{"compound": "La3Ga", "space_group": "P4/mmm", "method": "HSE06", "remark": "doubtful: it relaxed to a cell whose proportions differ from the given one's by over 8%", "density of states within about 0.2 eV of the Fermi level [states/eV per atom]": 0.996, "mean Fermi velocity [10⁵ m/s]": 3.124}
{"compound": "GeSiO4", "space_group": "Fdd2", "system": "-1.5% uniaxial strain along [001]", "method": "PBEsol", "volume [Å³/atom]": 15.1}
{"compound": "MgZnHg₄S₂Se₄", "space_group": "No. 8", "method": "HSE06", "density [g/cm³]": 6.633, "mean distance to the nearest neighbour [Å]": 2.496, "lattice constant a [Å]": 7.291, "lattice constant b [Å]": 12.69, "lattice constant c [Å]": 6.886, "β of the conventional cell [°]": 89.99}
{"compound": "Y₅Se₇", "space_group": "No. 12", "method": "PBEsol", "formation energy [eV/atom]": -1.91}
{"compound": "Fe₃Au₅CoNi", "space_group": "No. 6", "system": "on the lattice of Fe3Pt5CoNi", "method": "TM", "density of states within about 0.2 eV of the Fermi level [states/eV per atom]": 0.711, "spin polarisation near the Fermi level [%]": -66.62, "largest spin moment on one atom [μB]": 2.853}
{"compound": "Sr₂Zn₃Al", "space_group": "No. 187", "method": "WC", "density of states within about 0.2 eV of the Fermi level [states/eV per atom]": 0.644}
{"compound": "Na₂Sn₂O₅", "space_group": "No. 12", "method": "r2SCAN", "density [g/cm³]": 4.154, "mean distance to the nearest neighbour [Å]": 2.023, "lattice constant a [Å]": 12.35, "lattice constant b [Å]": 3.738, "lattice constant c [Å]": 6.320, "β of the conventional cell [°]": 95.26}
{"compound": "MoPt2Se6", "space_group": "C2/m", "method": "HSE06", "magnetic moment [μB/atom]": 0.23}
{"compound": "Cu₄SiGeS₆", "space_group": "No. 1", "method": "evGW0@r2SCAN", "theoretical band gap [eV]": 1.27}
{"compound": "monoclinic copper germanium sulfide", "system": "-3% biaxial strain in the (100) plane", "method": "HSE06", "longest distance from Ge to its first shell of neighbours [Å]": 2.295}
{"compound": "AsNi₂GaO₆", "space_group": "No. 146", "method": "MACE-MPA-0 (machine-learned potential)", "volume [Å³/atom]": 10.0}
{"compound": "TaWSi4", "space_group": "P4/nmm", "method": "vdW-DF-cx", "density of states within about 0.4 eV of the Fermi level [states/eV per atom]": 0.210}
{"compound": "B₇NP₆", "space_group": "No. 119", "method": "r2SCAN", "lattice constant a [Å]": 3.130, "lattice constant c [Å]": 30.84, "density [g/cm³]": 3.029, "mean distance to the nearest neighbour [Å]": 1.904}
{"compound": "CuInHf₂O₆", "space_group": "No. 146", "method": "GW (G0W0 from PBEsol)", "theoretical smallest direct gap [eV]": 2.480}
{"compound": "SnSi₃S₈", "space_group": "No. 5", "method": "HSE06", "volume [Å³/atom]": 24.3}
{"compound": "Si₂HCl₅", "space_group": "No. 14", "system": "at 0.5 GPa", "method": "r2SCAN+D3(BJ)", "remark": "without LO-TO splitting", "highest zone-center phonon [cm-1]": 2288}